Simulation summary

1. BaV6O11 (P63/mmc): vdW-DF3-opt2 magnetic moment per atom 0.07 μB/atom
2. L12 UAl3: revPBE+D3 (remark: in its own antiferromagnetic order) magnetic moment per atom 0.00 μB/atom